Computed values

## rhombohedral Al₃La₂Li (R-3m, no. 166)
r2SCAN results
permittivity at 633 nm (ε1): -4.1
permittivity at 633 nm (ε2): 29

## Cu3Rh3Se8 (R-3m)
r2SCAN results
unscreened plasma energy of free electrons: 2.27 eV
least unscreened plasma energy over polarisations: 1.90 eV
lowest plasmon: 19.49 eV
sunlight absorbed by an opaque piece: 54 %
daylight through a 10 nm film: 30 %
width of hyperbolic range: 0.00 eV

## monoclinic ordered In₀.₅Al₀.₅F₂ (C2/m, no. 12)
r2SCAN+rVV10 results
electron mass within layers: 0.60 m_e
electron density of states mass: 1.1 m_e
effective density of conduction states at 300 K: 3e+19 per cm³
distance to the next conduction band: 0.06 eV
hole mass: 0.55 m_e
hole mass within layers: 0.45 m_e

## Rb2NaNpSe4 (P2/m)
r2SCAN+rVV10 shifted to the HSE06 gap results
refractive index at long wavelengths: 2.60
electronic permittivity: 6.78
refractive index at 589 nm: 2.44
birefringence at long wavelengths: 0.496
birefringence at 589 nm: 0.528
onset of direct absorption at 1 per μm: 1.04 eV

## monoclinic PdTa₂Se₆ (C2/m, no. 12)
r2SCAN+rVV10 results
shear modulus: 20.9 GPa
Young's modulus: 53.8 GPa
Poisson ratio: 0.29
density: 7.79 g/cm³
hydrostatic bulk modulus: 32.9 GPa
universal anisotropy index: 4.5

## orthorhombic CdPt₂Si (Pmmn, no. 59)
r2SCAN results
colour CIELAB (L*): 77
colour CIELAB (a*): -1
colour CIELAB (b*): 0.00
colour CIELAB (C*): 1

## monoclinic C₆H₈CaO₇ (C2/m, no. 12)
r2SCAN+rVV10 results
mean Bader basin volume (Ca): 11.4 Å³
mean Bader basin volume (H): 2.9 Å³
mean Bader basin volume (C): 9.4 Å³
mean Bader basin volume (O): 16.4 Å³

## triclinic Zr₃Sc₄O₁₂ (P-1, no. 2)
r2SCAN results
bulk modulus: 193 GPa

## monoclinic La₃AsTe₂ (C2/m, no. 12)
r2SCAN+rVV10 results
plasma frequency: 3.41 eV
rms Fermi velocity: 5.50 ×10⁵ m/s
resistivity times mean free path: 24.2 ×10⁻¹⁶ Ω m²
lowest plasma frequency: 3.06 eV
highest plasma frequency: 3.58 eV
resistivity times mean free path along best axis: 21.9 ×10⁻¹⁶ Ω m²

## FeGe (C2/m)
r2SCAN results
elastic constant (C11): 184 GPa
elastic constant (C12): 57.8 GPa
elastic constant (C13): 63.1 GPa
elastic constant (C22): 210 GPa
elastic constant (C23): 53.2 GPa
elastic constant (C33): 251 GPa

## monoclinic C₄H₄CuN₂O₄Re (P2₁/c, no. 14)
r2SCAN+rVV10 results
electron mass within layers: 2.0 m_e
electron density of states mass: 2.2 m_e
effective density of conduction states at 300 K: 8.4e+19 per cm³
distance to the next conduction band: 0.00 eV
hole mass: 6.2 m_e
hole mass within layers: 4.3 m_e

## orthorhombic Ga₄Pd₄Zr₃ (Immm, no. 71)
r2SCAN results
interband ε2 (0.5 eV): 77
interband ε2 (0.75 eV): 55
interband ε2 (1 eV): 40
interband ε2 (1.25 eV): 27
interband ε2 (1.5 eV): 22
interband ε2 (2 eV): 19

## CrTaSe4 (P2/m)
r2SCAN+rVV10 results
resistivity times mean free path along worst axis: 950 ×10⁻¹⁶ Ω m²

## triclinic GaAu₇Ag₄ (P-1, no. 2)
r2SCAN results
resistivity times mean free path along worst axis: 19.8 ×10⁻¹⁶ Ω m²

## orthorhombic BaSi₂O₅ (Pnma, no. 62)
r2SCAN shifted to the HSE06 gap results
refractive index at 589 nm (along a): 1.60
refractive index at 589 nm (along b): 1.61
refractive index at 589 nm (along c): 1.62
experiment: refractive index 1.617 (sanbornite (β, orthorhombic), at 589 nm, single value for biaxial crystal)

## monoclinic C₁₂H₁₆ClN (P2₁, no. 4)
r2SCAN+rVV10 results
energy above hull: 197 meV/atom
cohesive energy: 4.61 eV/atom
density: 1.18 g/cm³